Computed values

[harmonic transition-state theory on r2SCAN+rVV10//rev-vdW-DF2] reaction Ir(MeCp)(chd)* → Ir(cyclo[CH2CHCHCHCHCH])(MeCp)* + H* on Ir(211) precovered with 5.5 H per nm², 1.82 nm² cell, chd: 1,3-cyclohexadiene (remark: the same calculation in rev-vdW-DF2 missed its lab check on clean surfaces' barriers; may be too fast, as any rise to the separated fragments isn't counted): log10(sr) at 300 °C, with sr the reactive sticking coefficient without blocking by the layer = 0.0
[DD-PBE0 on HSE06 geometries] zinc-blende Si0.5Ge0.5, Ag replacing Si, an ordered alloy, charge +1, spin 1, about Cs symmetry, nucleus: Si with 4 Ge at 2.40 Å, 5.97 Å from the atom with the most spin, mean of 4 alike (remark: the isotropic part lacks core polarization): ²⁹Si isotropic hyperfine coupling constant = -3.59 MHz, b(²⁹Si) (A∥ = a + 2b) = -1.27 MHz
[rev-vdW-DF2] CH3 adsorbed at 2.9 PF3 nm⁻² precoverage on the Ni-terminated δ-Ni2Si(100) surface (axes b<a<c), 1.05 nm² cell: shortest C–Si bond length between adsorbate and surface = 1.97 Å, shortest C–Ni bond length between adsorbate and surface = 2.19 Å, shortest H–Ni bond length between adsorbate and surface = 1.80 Å, maximum C–H bond distance in the adsorbate = 1.15 Å
[HSE06 on r2SCAN geometries] amorphous In-Ga mixed oxide with a molar In-to-Ga ratio of 1:2, In atom (bonded to 5 O at 2.07 to 2.40 Å), defect-free, quenched sample 7 (remark: such values missed their lab check, which had only other elements; a learned potential made the glass): ¹¹⁵In nuclear quadrupole coupling constant (C_Q) = -339 MHz